DFT results

When rhombohedral Mn3NSn (R-3m, no. 166) (+0.5% biaxial strain in the (0001) plane) is calculated with PET-OMat-S (machine-learned potential), the cell volume per atom is 12.4 A^3/atom.
We ran DFT-PBE on NaZn2Ta3O10 (P4/mmm) and found that its calculated electronic band gap is 0.17 eV.
We ran DFT-r2SCAN on ZrSi2N4 (R3m) (+3.6% biaxial strain in the (0001) plane, other dimensions held) and found that its one-third of the trace of the high-frequency dielectric tensor is 7.133, its polarization-averaged long-wavelength refractive index is 2.671 and its optical birefringence (extraordinary minus ordinary) is 0.147.
We ran DFT-PBEsol on monoclinic CGe3Si8 (Cm, no. 8) (-4.5% uniaxial strain along [100]) and found that its density of electronic states g(E) within roughly 0.4 eV on either side of the Fermi level is 0.101 states/eV per atom, its ΔE vs. the undeformed cell is 8.513 meV per atom and its uniaxial tensile stress (negative in compression) is -2.996 GPa.